Simulation summary

According to PBEsol+D3(BJ), the (010) surface of AgCu4Al5 (Cm) (4.1 Å film) (remark: doubtful) has an electronic DOS in a window of about ±0.2 eV centered on the Fermi energy of 0.389 states/eV per atom.
According to LDA, a (100)-oriented surface of Pb<sub>3</sub>Si<sub>2</sub>C (I-4m2, tetragonal) (4.1 Å slab) has an electronic DOS in a window of about ±0.2 eV centered on the Fermi energy of 0.159 states/eV per atom.
According to r2SCAN+rVV10, GeSb<sub>2</sub>Se<sub>4</sub> (R3m, rhombohedral) (remark: doubtful: it includes the strain energy of another functional's geometry) has an E<sub>f</sub> of -0.2 eV per atom.
At the PBE+D3(BJ) level, a neutral P-on-Ga antisite (site 2 of 3) in Ga6P3Sb2As (P1) (48-atom cell, from the pure elements) (remark: doubtful: it includes the strain energy of another functional's geometry) shows a ΔE<sub>f</sub> of 1.9 eV.
At the LDA level, the (100) surface of TiGeSi (Fdd2) (6.1 Å film) (remark: doubtful: it includes the strain energy of another functional's geometry) shows a surface energy per unit area of 2.2 J/m^2.
According to GGA-PBEsol, a (10-10)-oriented surface of ScHf<sub>5</sub> (P-62m, hexagonal) (14.3 Å slab) has a WF of 3.3 eV.
At the HSE06@PBE level, a sheet of InGaSSe (R3m) (2 layers) shows a calculated band gap of 1.9 eV.
According to optB88-vdW, BaPb<sub>3</sub>S<sub>4</sub>O<sub>12</sub> (Pm, monoclinic) (remark: doubtful: it includes the strain energy of another functional's geometry) has an E<sub>f</sub> of -1.8 eV per atom.
According to LDA, the (11-20) surface of HgSnN2 (P3m1) (7.1 Å film) has an ionization potential (IP) of 5.8 eV.
At the LDA level, a neutral Sb vacancy (VSb) in GeBiSbTe4 (R3m, No. 160) (relative to the pure elements, supercell of 28 atoms) (remark: doubtful: it includes the strain energy of another functional's geometry) shows a ΔE<sub>f</sub> of 2.0 eV.
According to GGA-PBE, Sn<sub>2</sub>GeSiC<sub>2</sub>N<sub>8</sub> (Pm, monoclinic) (remark: doubtful) has a hole effective mass (harmonic mean over directions) of 2.461 m₀.
According to GGA-PBE, Cd2HgZn2Te5 (Cm) has an E<sub>f</sub> of -0.4 eV per atom.